Computed values

interstitial O in amorphous InGaZnO4 of low density (5.24 g/cm³), mean over sites
functional: r²SCAN + transition-state theory
remark: a learned potential made the glass; not checked against measurements; it may sooner change its charge at most sites; a lower hop is often missed
log10 of the per-second rate at which the O–O bond moves to another pair of O by its lowest-barrier path, charge state 0, at 100 °C: -0.8
log10 of the per-second rate at which the O–O bond moves to another pair of O by its lowest-barrier path, charge state 0, at 250 °C: 3.2
log10 of the per-second rate at which the O–O bond moves to another pair of O by its lowest-barrier path, charge state 0, at 400 °C: 5.4

H_i in a-In-Y-O (In:Y = 5:1), site average
functional: HSE06 (relaxed in HSE06) + transition-state theory with r²SCAN prefactors
remark: a learned potential made the glass; not checked against measurements; only 4 of 12 sites gave a value; a larger cell would probably lower r2SCAN's barrier at some sites
log10 hopping rate [s⁻¹], metal-bound H to OH, lowest-E_a hop, charge state -1, 100 °C: 0.4
log10 hopping rate [s⁻¹], metal-bound H to OH, lowest-E_a hop, charge state -1, 250 °C: 4.1
log10 hopping rate [s⁻¹], metal-bound H to OH, lowest-E_a hop, charge state -1, 400 °C: 6.2

substitutional Cl at the O site in a-InGaZnO with In:Ga:Zn = 3:1:1, site average
functional: HSE06 (relaxed in HSE06) + transition-state theory with r²SCAN prefactors
remark: a learned potential made the glass; not checked against measurements; a lower hop is often missed; one hop doesn't show how mobile it is
log10(rate/s⁻¹) of the lowest-barrier Cl hop to a new site, q = +1, T = 100 °C: -11.1
log10(rate/s⁻¹) of the lowest-barrier Cl hop to a new site, q = +1, T = 250 °C: -4.2
log10(rate/s⁻¹) of the lowest-barrier Cl hop to a new site, q = +1, T = 400 °C: -0.4

interstitial O in amorphous In-Zn oxide (In:Zn = 1:2), mean over sites
functional: DD-PBE0 + transition-state theory with r²SCAN prefactors
remark: a learned potential made the glass; not checked against measurements; it may sooner change its charge at most sites; a lower hop is often missed
log10 of the per-second rate at which the O–O bond moves to another pair of O by its lowest-barrier path, charge state 0, at 100 °C: -6.4
log10 of the per-second rate at which the O–O bond moves to another pair of O by its lowest-barrier path, charge state 0, at 250 °C: -0.7
log10 of the per-second rate at which the O–O bond moves to another pair of O by its lowest-barrier path, charge state 0, at 400 °C: 2.5